* amorphous 47.1La₂O₃·52.9TiO₂: r²SCAN+rVV10 (remark: a learned potential made the glass; this method failed its lab check; its conductivities tend to be low) AF thermal conductivity at 600 K 0.880 W/(m·K)
* a-Al₀.₄₉Si₀.₂₈Hf₀.₂₃O₀.₈₂₃N₀.₆₂₁: r²SCAN+rVV10 (remark: a learned potential made the glass; this method failed its lab check; its conductivities tend to be low) AF thermal conductivity at 600 K 1.20 W/(m·K)
* amorphous 58.5Ta₂O₅·37.4ZrO₂·4.1Nb₂O₅: r²SCAN+rVV10 (remark: a learned potential made the glass; this method failed its lab check; its conductivities tend to be low) AF thermal conductivity at 100 K 0.360 W/(m·K), AF thermal conductivity at 150 K 0.485 W/(m·K), AF thermal conductivity at 200 K 0.577 W/(m·K), AF thermal conductivity at 250 K 0.645 W/(m·K), AF thermal conductivity at 400 K 0.763 W/(m·K), AF thermal conductivity at 500 K 0.802 W/(m·K)
* amorphous 71.8TiO₂·28.2Ta₂O₅: r²SCAN+rVV10 (remark: a learned potential made the glass; this method failed its lab check; its conductivities tend to be low) AF thermal conductivity at 100 K 0.403 W/(m·K), AF thermal conductivity at 150 K 0.577 W/(m·K), AF thermal conductivity at 200 K 0.706 W/(m·K), AF thermal conductivity at 250 K 0.800 W/(m·K), AF thermal conductivity at 400 K 0.959 W/(m·K), AF thermal conductivity at 500 K 1.01 W/(m·K)
* amorphous 33.3In₂O₃·40GeO₂·26.7SiO₂: r²SCAN+rVV10 (remark: a learned potential made the glass; this method failed its lab check; its conductivities tend to be low) AF thermal conductivity at 100 K 0.379 W/(m·K), AF thermal conductivity at 150 K 0.485 W/(m·K), AF thermal conductivity at 200 K 0.553 W/(m·K), AF thermal conductivity at 250 K 0.599 W/(m·K), AF thermal conductivity at 400 K 0.673 W/(m·K), AF thermal conductivity at 500 K 0.697 W/(m·K)
* a-Si₅₀N₅₀ (density 3.029 g/cm³): r²SCAN+rVV10 (remark: a learned potential made the glass; this method failed its lab check; its conductivities tend to be low) AF thermal conductivity at 600 K 1.66 W/(m·K)
* amorphous Al52Hf32Si16 oxynitride with 10% N: r²SCAN+rVV10 (remark: a learned potential made the glass; this method failed its lab check; its conductivities tend to be low) AF thermal conductivity at 100 K 0.371 W/(m·K), AF thermal conductivity at 150 K 0.557 W/(m·K), AF thermal conductivity at 200 K 0.703 W/(m·K), AF thermal conductivity at 250 K 0.813 W/(m·K), AF thermal conductivity at 400 K 1.00 W/(m·K), AF thermal conductivity at 500 K 1.06 W/(m·K)
* a-Ge₂₈Se₁₆S₅₆: r²SCAN+rVV10 (remark: a learned potential made the glass; this method failed its lab check; its conductivities tend to be low) AF thermal conductivity at 100 K 0.137 W/(m·K), AF thermal conductivity at 150 K 0.152 W/(m·K), AF thermal conductivity at 200 K 0.160 W/(m·K), AF thermal conductivity at 250 K 0.165 W/(m·K), AF thermal conductivity at 400 K 0.171 W/(m·K), AF thermal conductivity at 500 K 0.173 W/(m·K)
* a-Hf₀.₆₇Zr₀.₃₃O₁.₆₀₇N₀.₂₆₂: r²SCAN+rVV10 (remark: a learned potential made the glass; this method failed its lab check; its conductivities tend to be low) AF thermal conductivity at 600 K 1.02 W/(m·K)
* amorphous 63.2SiO₂·17P₂O₅·19.9BaO: r²SCAN+rVV10 (remark: a learned potential made the glass; this method failed its lab check; its conductivities tend to be low) AF thermal conductivity at 100 K 0.313 W/(m·K), AF thermal conductivity at 150 K 0.409 W/(m·K), AF thermal conductivity at 200 K 0.478 W/(m·K), AF thermal conductivity at 250 K 0.529 W/(m·K), AF thermal conductivity at 400 K 0.627 W/(m·K), AF thermal conductivity at 500 K 0.665 W/(m·K)
* amorphous Hf58La21Si21 oxide: r²SCAN+rVV10 (remark: a learned potential made the glass; this method failed its lab check; its conductivities tend to be low) AF thermal conductivity at 100 K 0.366 W/(m·K), AF thermal conductivity at 150 K 0.498 W/(m·K), AF thermal conductivity at 200 K 0.595 W/(m·K), AF thermal conductivity at 250 K 0.665 W/(m·K), AF thermal conductivity at 400 K 0.778 W/(m·K), AF thermal conductivity at 500 K 0.814 W/(m·K)
* amorphous Al54La31Si15 oxide: r²SCAN+rVV10 (remark: a learned potential made the glass; this method failed its lab check; its conductivities tend to be low) AF thermal conductivity at 600 K 0.963 W/(m·K)
* amorphous Ti48Ta25Nb7Te20 oxide: r²SCAN+rVV10 (remark: a learned potential made the glass; this method failed its lab check; its conductivities tend to be low) AF thermal conductivity at 600 K 0.927 W/(m·K)
* a-Ge₃₈Sb₆Te₂₉Se₂₇: r²SCAN+rVV10 (remark: a learned potential made the glass; this method failed its lab check; its conductivities tend to be low) AF thermal conductivity at 600 K 0.163 W/(m·K)
* amorphous As6Se87Te7: r²SCAN+rVV10 (remark: a learned potential made the glass; this method failed its lab check; its conductivities tend to be low) AF thermal conductivity at 600 K 0.128 W/(m·K)
* a-Si₆₀B₁₁N₂₁H₈ (density 2.279 g/cm³): r²SCAN+rVV10 (remark: a learned potential made the glass; the alloy has partly unmixed; this method failed its lab check; its conductivities tend to be low) AF thermal conductivity at 100 K 0.384 W/(m·K), AF thermal conductivity at 150 K 0.525 W/(m·K), AF thermal conductivity at 200 K 0.611 W/(m·K), AF thermal conductivity at 250 K 0.665 W/(m·K), AF thermal conductivity at 400 K 0.741 W/(m·K), AF thermal conductivity at 500 K 0.763 W/(m·K)
* a-Ge₃₀Sb₈Te₂₇Se₃₅: r²SCAN+rVV10 (remark: a learned potential made the glass; this method failed its lab check; its conductivities tend to be low) AF thermal conductivity at 600 K 0.139 W/(m·K)
* a-In₁₆Ge₂₅Sb₁₁Se₄₈: r²SCAN+rVV10 (remark: a learned potential made the glass; this method failed its lab check; its conductivities tend to be low) AF thermal conductivity at 600 K 0.200 W/(m·K)
* amorphous 58SiO₂·30GeO₂·12ZrO₂: r²SCAN+rVV10 (remark: a learned potential made the glass; the cells have voids; this method failed its lab check; its conductivities tend to be low) AF thermal conductivity at 600 K 0.789 W/(m·K)
* a-Si₃₂C₆₃H₅ (density 2.462 g/cm³): r²SCAN+rVV10 (remark: a learned potential made the glass; this method failed its lab check; its conductivities tend to be low) AF thermal conductivity at 600 K 1.26 W/(m·K)
* amorphous 47ZrO₂·31TiO₂·11HfO₂·11MgO: r²SCAN+rVV10 (remark: a learned potential made the glass; this method failed its lab check; its conductivities tend to be low) AF thermal conductivity at 600 K 1.26 W/(m·K)
* a-Sb₂₂Se₇₈: r²SCAN+rVV10 (remark: a learned potential made the glass; this method failed its lab check; its conductivities tend to be low) AF thermal conductivity at 600 K 0.142 W/(m·K)
* amorphous 90SiO₂·10GeO₂: r²SCAN+rVV10 (remark: a learned potential made the glass; this method failed its lab check; its conductivities tend to be low) AF thermal conductivity at 100 K 0.447 W/(m·K), AF thermal conductivity at 150 K 0.613 W/(m·K), AF thermal conductivity at 200 K 0.726 W/(m·K), AF thermal conductivity at 250 K 0.808 W/(m·K), AF thermal conductivity at 400 K 0.954 W/(m·K), AF thermal conductivity at 500 K 1.01 W/(m·K)
* a-P₅Te₂₅Se₇₀: r²SCAN+rVV10 (remark: a learned potential made the glass; this method failed its lab check; its conductivities tend to be low) AF thermal conductivity at 100 K 0.128 W/(m·K), AF thermal conductivity at 150 K 0.133 W/(m·K), AF thermal conductivity at 200 K 0.135 W/(m·K), AF thermal conductivity at 250 K 0.135 W/(m·K), AF thermal conductivity at 400 K 0.136 W/(m·K), AF thermal conductivity at 500 K 0.137 W/(m·K)